Simulation summary

Q: What does r2SCAN+rVV10 give for SiH3(NMe2) adsorbed on bare β-Si3N4(10-10) (coverage 0.76 per nm², intact) (remark: at best metastable, as a reacted form is lower in r2SCAN+rVV10)?
A: The net Bader charge of the adsorbate is 0.05 e and the VL shift upon adsorption is -1.41 eV.

Q: What does r2SCAN+rVV10 give for Si2H6 on an otherwise clean Cu(100) surface (non-dissociative adsorption, θ = 0.99 nm⁻²) (remark: at best metastable, as a reacted form is lower in r2SCAN+rVV10; some Bader basins are ill defined)?
A: The net Bader charge of the adsorbate is -0.21 e.

Task: estimate the rev-vdW-DF2 result for CHOH on the methylcyclopentadienyl-modified Ru(0001) slab (initial MeCp surface density 1.9 per nm²) (A = 1.59 nm²) (remark: an adsorbed state may be short-lived).
Answer: net Bader charge of the adsorbate -0.48 e, adsorption-induced work function shift Δφ -0.09 eV and ω_max of the adsorbate (harmonic) 3480 cm-1

Q: What does rev-vdW-DF2 give for Si2Cl6 adsorbed on Si-terminated C54-TiSi2(111) precovered with 8.8 Cl per nm² (1.36 nm² cell) (remark: the surface itself rearranges; the layer rearranges into a lower form than its reference; the layer has a lower arrangement that the search missed; the search may have missed a lower arrangement of the layer; may include a further rebuilding of the surface)?
A: The net Bader charge of the adsorbate is 0.01 e, the adsorption-induced work function shift Δφ is -0.08 eV and the ω_max of the adsorbate (harmonic) is 591 cm-1.

Task: estimate the rev-vdW-DF2 result for Ni(CH2CHCH2)2/δ-Ni2Si(100) (Ni-terminated, axes b < a < c).
Answer: net Bader charge of the adsorbate -0.53 e

Task: estimate the rev-vdW-DF2 result for MoBr adsorbed on Si-terminated hexagonal MoSi2(10-11).
Answer: net Bader charge of the adsorbate -0.10 e, change in work function due to adsorption of one adsorbate per 1.07 nm² 0.14 eV and ω_max of the adsorbate (harmonic) 317 cm-1

Q: What does r2SCAN+rVV10 give for H2O2 adsorbate on θ-TaN(0001) with 100% NH occupancy of the next N layer sites (non-dissociative adsorption, θ = 1.12 nm⁻²) (remark: an idealized termination)?
A: The net Bader charge of the adsorbate is -0.03 e and the ΔWF on adsorption is 0.36 eV.

Task: estimate the rev-vdW-DF2 result for SiH3 adsorbed on Co/Si-terminated CoSi(100) precovered with 13.7 Si per nm² (1.17 nm² cell).
Answer: net Bader charge of the adsorbate 0.07 e, adsorption-induced work function shift Δφ 0.01 eV and ω_max of the adsorbate (harmonic) 2155 cm-1

Q: What does rev-vdW-DF2 give for Al(acac)(CH3) adsorbed on Al-terminated Ni2Al3(10-11) (acac: acetylacetonate)?
A: The net Bader charge of the adsorbate is -1.53 e, the change in work function due to adsorption of one adsorbate per 1.21 nm² is -0.18 eV and the ω_max of the adsorbate (harmonic) is 3060 cm-1.

Q: What does rev-vdW-DF2 give for SiI2N(CH3)2 adsorbate on Mo5Si3(110), Si-terminated (remark: some starts fell apart, so it may be short-lived)?
A: The net Bader charge of the adsorbate is -0.30 e, the change in work function due to adsorption of one adsorbate per 1.01 nm² is -0.20 eV and the ω_max of the adsorbate (harmonic) is 3041 cm-1.

Task: estimate the rev-vdW-DF2 result for the ScBr3 adsorbate on the Al3Sc(111) slab with mixed Al–Sc termination and a pre-existing adlayer of 3.4 CH3CH(CH2)CH3 units per nm² (A = 1.16 nm²) (remark: the layer rearranges into a higher form than its reference, and a lower one may exist).
Answer: net Bader charge of the adsorbate -0.41 e, adsorption-induced work function shift Δφ 0.66 eV and ω_max of the adsorbate (harmonic) 312 cm-1

Q: What does rev-vdW-DF2 give for SiH2CH3 adsorbed on Si-terminated CoSi2(111) precovered with 16.1 Si per nm² (1.12 nm² cell)?
A: The net Bader charge of the adsorbate is 0.21 e, the adsorption-induced work function shift Δφ is -0.39 eV and the ω_max of the adsorbate (harmonic) is 3024 cm-1.